Calculated properties

[HISS] Fe2Ir (C2/m), (100) surface, 12.5 Å film (remark: doubtful: it includes the strain energy of another functional's geometry): surface energy γ = 2.51 J/m²
[DFT (LDA)] Ni2Si (Fm-3m), (111) surface, 9.1 Å film (remark: doubtful: it includes the strain energy of another functional's geometry): surface energy γ = 1.72 J/m²
[DFT (r2SCAN)] WTiO5 (Pmm2), Nb-for-W substitution, x_Nb = 25%: a-axis length = 3.808 Å, cell length b = 12.59 Å, c-axis lattice parameter = 3.846 Å, mean dopant–neighbour distance over the 6 closest atoms = 1.975 Å, relative change in volume per atom = 0.478 %
[DFT (LDA)] Ga7P2AsSb4 (R3m), neutral interstitial P, pure-element reservoirs, 42-atom supercell (remark: doubtful: it includes the strain energy of another functional's geometry): energy of formation = 1.57 eV
[hybrid DFT (HSE06)] lithium zinc orthophosphate (I-4), (100) facet, slab thickness = 11.8 Å: calculated minimum direct band gap = 5.827 eV
[r2SCAN+rVV10] Ge4SSe3 (Pc), neutral antisite Se on the S sublattice, supercell size: 32 atoms: mean outward relaxation of the nearest neighbours around the defect = 0.078 Å, maximum atomic displacement in the host lattice = 0.084 Å
[DFT (r2SCAN)] VMnB6 (Cm): net magnetic moment μ = 0.16 μB/atom
[hybrid DFT (HSE06)] InLuO3 (Pnma): calculated largest E_g near the Fermi energy = 4.097 eV, calculated E_gap (HOMO-LUMO) = 4.097 eV